Calculated properties

Formula & Symmetry & Case & Method & Remark & Result & experiment \\
\hline
CrNbVN$_{3}$ & P$\bar{6}$2c, no. 190 & - & PET-OMat-S (machine-learned potential) & - & volume per atom 10.1 Å3/atom & - \\
Ta$_{3}$W$_{4}$ & R3, no. 146 & - & DFT (PBE) & - & density of states within about 0.2 eV of the Fermi energy 0.645 states/eV per atom & - \\
NbTa$_{3}$Si$_{4}$ & Pmmm, no. 47 & - & DFT (PBE) & - & density 9.807 g/cm³; mean NN distance 2.597 Å; lattice constant a 3.567 Å; lattice parameter b 4.702 Å; c lattice constant 7.552 Å; average distance from the Ta site to its 12 nearest neighbors 2.855 Å & - \\
HfSnO4 & P-4m2 & - & LAK & - & theoretical electronic band gap 2.66 eV & - \\
V$_{4}$Zn$_{5}$ & I4/mmm, no. 139 & under biaxial strain of +1.6% in the (001) plane, other dimensions fixed & AM05 & - & density of states within about 0.2 eV of the Fermi energy 0.696 states/eV per atom & - \\
V2SSe3 & P3m1 & - & PBE+D3(BJ) & - & formation energy -0.77 eV/atom & - \\
cubic SrTiO$_{3}$ & Pm$\bar{3}$m, no. 221 & uniaxial strain ∥ [001]: -1.5% & DFT (PBEsol) & - & elastic strain energy 2.771 meV per atom; σ$_{uniaxial}$ (tensile > 0) -4.850 GPa & - \\
CdHg4Te5 & I-4m2 & -1.5% biaxial strain in the (100) plane & DFT (PBE) & - & c lattice constant 32.55 Å; density 7.133 g/cm³; mean NN distance 2.859 Å; shortest Cd–neighbor distance in the first coordination shell 2.849 Å; distance from Cd to its farthest first-shell neighbor 2.862 Å; (100) out-of-plane strain 1.317 % & - \\
CSi9 & Cm & - & DFT (PBE) & - & volume per atom 18.1 Å3/atom & - \\
In$_{2}$GeSiO$_{7}$ & Cm, no. 8 & - & MACE-MPA-0 (machine-learned potential) & - & compression modulus 129 GPa & - \\
AgLuS$_{2}$ & R$\bar{3}$m, no. 166 & - & PET-MAD-S 1.6 (machine-learned potential) & - & compression modulus 85 GPa & - \\
PbSnO$_{2}$ & - & isolated sheet & DFT (PBE) & - & hole effective mass (harmonic mean over directions) 3.790 m_e & - \\
ZrSSe & - & isolated sheet & DFT (PBE) & without LO-TO splitting & highest optical phonon frequency at Γ 310 cm-1 & - \\
Ti2SO & Imm2 & +2% uniaxial strain along [100] & DFT (PBEsol) & - & elastic strain energy 3.723 meV per atom; σ$_{uniaxial}$ (tensile > 0) 4.631 GPa & - \\
cubic RbCdF$_{3}$ & - & - & DFT-LDA & - & theoretical E$_{g}$ (direct) 4.878 eV & - \\
B2 NiAl & Pm-3m & - & DFT (PBEsol) & - & lattice constant a 2.863 Å; density 6.065 g/cm³; mean NN distance 2.479 Å; shortest Ni–neighbor distance in the first coordination shell 2.479 Å; distance from Ni to its farthest first-shell neighbor 2.479 Å & a = 2.88 Å (CsCl type, 298 K), density = 5.86 g/cm³ \\